Simulation summary

Q: What does LDA give for the (110) surface of ZnMn (Pm-3m) (t_film = 4.2 Å)?
A: The magnetization M is 1.53 μB per atom.

Task: estimate the revPBE result for Ni6CoMn (P4/mmm).
Answer: density of electronic states g(E) within roughly 0.4 eV on either side of the Fermi level 1.145 states/eV per atom, spin polarization P close to the Fermi level -52.24 % and highest spin moment of any atom 3.345 μ_B

Experiment gives undoped PtS (P42/mmc) an optical gap of 0.8 eV (298 K).
Q: What does PBEsol give for N substituting for S in PtS (P42/mmc) (under -1% of biaxial strain in the (001) plane, 1 in 16)?
A: The calculated maximum bandgap in the neighbourhood of the Fermi energy is 0.453 eV and the calculated gap between the highest occupied and lowest unoccupied levels is 0.000 eV.

Task: estimate the HSE06@PBE result for a thin film exposing the (010) face of KO3Cl (approximately 8 Å thick, with Se on the outermost O sites).
Answer: ionisation energy 6.48 eV

Q: What does PET-OMat-S (machine-learned potential) give for the (001) surface of rock-salt LaSb (Fm-3m) (t_film = 19.6 Å)?
A: The γ_surf is 0.48 J/m².

Task: estimate the PBEsol result for a sheet of Zr2Sn2S4TeSe3 (remark: doubtful).
Answer: work function φ 5.59 eV

Task: estimate the PBE result for VTiO4 (Pc).
Answer: E_f -2.66 eV atom⁻¹

Q: What does MACE-MPA-0 (machine-learned potential) give for ordered Sc0.6Al0.4N (Immm) (remark: without LO-TO splitting)?
A: The ω_max(Γ) is 689 cm⁻¹.